With DFT-r2SCAN, we obtain for Li12ReMoN8 [P-4m2] a highest spin moment of any atom of 0.590 μB. Calculations on CoS4Ta [P-6m2, No. 187] (under an applied pressure of 0.5 GPa) with rev-vdW-DF2 yield a DOS within ~0.2 eV of EF of 0.725 states/eV per atom. With DFT-PBE, we obtain for PtTe4V [P2/m, No. 10] (under an applied pressure of 6 GPa) a magnetization M of 0.28 μB/atom. Calculations on AgAlSSe [R3m] with DFT-PBEsol (remark: without LO-TO splitting) yield an ω_max(Γ) of 513 cm^-1. With DFT-PBEsol, we obtain for GaInSe4Tl2 [P2/m, No. 10] an avg. NN distance at the In site (6 neighbors) of 2.754 angstrom. With PET-OMat-S (machine-learned potential), we obtain for Hg2MgSeTe2 [Imm2, No. 44] a lowest zone-center optical phonon frequency (negative if imaginary) of 19.34 cm^-1. Calculations on MnZn2Te3 [Cm] (-0.8% uniaxial strain along [100]) with PET-OMat-S (machine-learned potential) yield a volume of 30.1 Å³/atom. Calculations on Ir3Ru7 [P-6m2, No. 187] with SevenNet-0 (machine-learned potential) yield an elastic stiffness constant C44 of 41.18 GPa, a νH of 0.433, a polycrystalline longitudinal elastic wave velocity vl of 4.849 km s⁻¹, a transverse elastic wave velocity in the polycrystal of 1.663 km s⁻¹ and a Debye characteristic temperature from elastic data of 232.5 K.